{"compound": "trigonal SrMn2As2", "space_group": "P-3m1, #164", "method": "UppASD on a fit to orders in HSE06", "Néel temperature that the spin dynamics takes [K]": 356, "frequency of the highest magnons at 300 K [THz]": 12.5, "width of the highest magnons' line at 300 K [THz]": 4.0}
{"compound": "tetragonal CsMnAs", "space_group": "P4/nmm, #129", "method": "UppASD on a fit to orders in HSE06", "Néel temperature that the spin dynamics takes [K]": 408, "frequency of the highest magnons at 300 K [THz]": 20.3, "width of the highest magnons' line at 300 K [THz]": 2.5}
{"compound": "tetragonal LiMnSb", "space_group": "P4/nmm, #129", "method": "UppASD on a fit to orders in HSE06", "Néel temperature that the spin dynamics takes [K]": 444, "frequency of the highest magnons at 300 K [THz]": 25.8, "width of the highest magnons' line at 300 K [THz]": 2.0}
{"compound": "tetragonal CaYFeO4", "space_group": "P4/nmm, #129", "method": "UppASD on a fit to orders in HSE06", "Néel temperature that the spin dynamics takes [K]": 524, "frequency of the highest magnons at 300 K [THz]": 20.4, "width of the highest magnons' line at 300 K [THz]": 1.8}